First-principles data

TlBi in P4/mmm by SevenNet-l3i5 (machine-learned potential) (remark: doubtful: it relaxed to a cell whose proportions differ from the given one's by over 8%) -> average volume per atom 32.7 Å^3/atom
CdZnO2 in P3m1, +3% biaxial strain parallel to (0001) by PBEsol -> average volume per atom 14.3 Å^3/atom
NaCl-type ZrAs, +1% biaxial strain parallel to (001) by PBE -> ρ 6.658 g/cm³, mean NN distance 2.723 angstrom, shortest Zr nearest-neighbour distance 2.723 angstrom, maximum first-shell bond length around zirconium 2.758 angstrom, out-of-plane strain normal to (001) -0.286 %
Sn2Re2S7Se in Pm by r2SCAN+rVV10 -> calculated electronic band gap 0.00 eV
SrYPd4C4 in F222 by PBEsol -> formation energy 0.44 eV per atom
MgGeAs2 in Pna2_1 by r2SCAN+D3(BJ) -> lowest optical-branch frequency at the BZ center (negative for an imaginary mode) 56.15 cm⁻¹
Zn3InScO6 in R3m, +1% [11-20] uniaxial strain by PBEsol -> conduction-band effective mass 0.26 m_e
Zn4SnSiO8 in F-43m by rigid-ion Morse (force field) -> longitudinal wave speed cL in a polycrystal 6.061 km s⁻¹, transverse sound velocity vt of the polycrystalline aggregate 2.918 km s⁻¹, Debye characteristic temperature from elastic data 446.4 K
α-Ti, sheared by +1.8% between the [0001] and [1-100] axes by MEAM (force field) (remark: without LO-TO splitting) -> top zone-centre optical mode 257 cm⁻¹
Ti5NbN6 in P-3m1, +2.25% [1-100] uniaxial strain by SevenNet-0 (machine-learned potential) -> average volume per atom 9.9 Å^3/atom
KCuCrN2 in P-4m2 by PET-OMat-S (machine-learned potential) -> lowest optical-branch frequency at the BZ center (negative for an imaginary mode) 76.36 cm⁻¹
Pb2NbZrO6 in P4/mmm, -3% biaxial strain in the (001) plane by PBE -> average DOS within approximately ±0.2 eV of the Fermi level 0.346 states/eV per atom, E_strain 29.21 meV per atom, mean in-plane stress (negative in compression) -11.62 GPa